DFT results

Crystal, Symmetry, System, measured, Theory, Remark, Result
Pt3PdGe4, #6, +0.75% biaxial strain in the (010) plane, -, DFT-PBE, -, DOS within ~0.2 eV of EF 0.271 states/eV per atom; energy relative to the unstrained structure 0.845 meV atom⁻¹; mean in-plane normal stress in the tension-positive convention 1.252 GPa
Sn2Cu3Ni3, #6, +1.5% uniaxial strain along [001], -, RPBE, -, DOS within ~0.2 eV of EF 0.516 states/eV per atom
AlCuAg, #12, -1.5% biaxial strain in the (001) plane, -, DFT (r2SCAN), -, DOS within ~0.2 eV of EF 0.234 states/eV per atom; mean in-plane normal stress in the tension-positive convention -1.730 GPa
face-centered cubic Pt, -, -, -, DFT (r2SCAN), -, DOS within ~0.2 eV of EF 1.773 states/eV per atom; avg. Fermi velocity vF 4.189 10⁵ m/s
OsNbAg2O6, #148, -, -, DFT-PBEsol, -, DOS within ~0.2 eV of EF 0.411 states/eV per atom
SnNbS2Se2, #156, +1.6% biaxial strain in the (0001) plane, -, vdW-DF-cx, -, DOS within ~0.2 eV of EF 0.458 states/eV per atom
ordered CrP0.5As0.5, #187, -, -, rSCAN, -, DOS within ~0.2 eV of EF 0.533 states/eV per atom; avg. Fermi velocity vF 4.470 10⁵ m/s; spin polarization near the Fermi level 40.15 %; largest atomic spin magnetic moment 2.640 μB
rock-salt ZrC, Fm-3m, -, "shear modulus = 163.5 GPa (isotropic average), Young's modulus = 382 GPa (cubic, 293 K), C11 = 472 GPa (rock salt, single crystal), C12 = 98.7 GPa (single crystal, 298 K, carbon-deficient, ZrC0.89 to ZrC0.94)", WC, -, DOS within ~0.2 eV of EF 0.153 states/eV per atom; avg. Fermi velocity vF 5.654 10⁵ m/s; GH 173.6 GPa; VRH Young's modulus 418.9 GPa; C11 503.2 GPa; C12 105.4 GPa
MgAg2La, Fm-3m, -, -, DFT (r2SCAN), -, DOS within ~0.2 eV of EF 0.902 states/eV per atom; avg. Fermi velocity vF 4.205 10⁵ m/s
SnGe, I212121, -2.4% biaxial strain in the (001) plane, -, DFT (LDA), -, DOS within ~0.2 eV of EF 0.054 states/eV per atom
Ge2Al2S5, #164, -, -, rev-vdW-DF2, doubtful, DOS within ~0.2 eV of EF 0.032 states/eV per atom
NiCoB, #46, -, -, DFT-PBEsol, -, DOS within ~0.2 eV of EF 1.001 states/eV per atom; spin polarization near the Fermi level -24.37 %; largest atomic spin magnetic moment 0.249 μB